We ran MACE-MPA-0 (machine-learned potential) on Co<sub>Pt</sub> (next to 4 Pt and 8 W) in orthorhombic WPt (#38) (substituted fraction x = 1/18) and found that its energy of substitution is 0.59 eV. We ran PET-OMAD-S (machine-learned potential) on Mg<sub>In</sub> (site 2 of 2) in monoclinic In<sub>3</sub>Ga<sub>2</sub>AlAs<sub>6</sub> (#3) (substituted fraction x = 1/6) and found that its energy of substitution is -0.12 eV. When Y<sub>La</sub> in orthorhombic La<sub>2</sub>ZrO<sub>5</sub> (#63) (substituted fraction x = 1/8) is calculated with SCAN+rVV10 (remark: doubtful: it includes the strain energy of another functional's geometry), the energy of substitution is -0.30 eV. When Cu substituting for Zn (site 4 of 5) in Mg3Zn5S5Se3 (Pm) (1 in 10) is calculated with r²SCAN+D3(BJ) (remark: doubtful: it includes the strain energy of another functional's geometry), the energy of substitution is 1.81 eV. When Hf substituting for Zr in ZrTiTa2N4 (Pmm2) (under -1% of biaxial strain in the (001) plane (on the ordered crystal's own axes), 1 in 4) is calculated with TPSS (remark: doubtful: it includes the strain energy of another functional's geometry), the energy of substitution is -0.11 eV. When Bi substituting for Ge in Ti3Ge (I4/mmm) (1 in 9) is calculated with DFT (r2SCAN), the energy of substitution is 1.45 eV. We ran OFR2 on Mo substituting for Ni in NiSi (Pmmn) (1 in 16) (remark: doubtful: it includes the strain energy of another functional's geometry) and found that its energy of substitution is 0.98 eV. When Fe substituting for Co in MnCoSn4 (C2/m) (1 in 4) is calculated with PET-OMat-S (machine-learned potential) (remark: doubtful), the energy of substitution is 0.06 eV. When Br<sub>S</sub> (site 5 of 8) in rhombohedral TaNb<sub>2</sub>WS<sub>8</sub> (#160) (substituted fraction x = 1/24) is calculated with optB88-vdW (remark: doubtful: it includes the strain energy of another functional's geometry), the energy of substitution is -0.16 eV. We ran PET-OMat-S (machine-learned potential) on Bi<sub>Ti</sub> in tetragonal Hf<sub>2</sub>TiSiO<sub>8</sub> (#119) (substituted fraction x = 1/4) and found that its energy of substitution is 7.78 eV. When Zr substituting for Sc in ScBr2I (C2/m) (1 in 8) is calculated with optB86b-vdW (remark: doubtful: it includes the strain energy of another functional's geometry), the energy of substitution is 1.77 eV. We ran PET-OMat-S (machine-learned potential) on Mn<sub>Mg</sub> in rhombohedral MgCN<sub>2</sub> (#166) (substituted fraction x = 1/8) and found that its energy of substitution is 2.47 eV.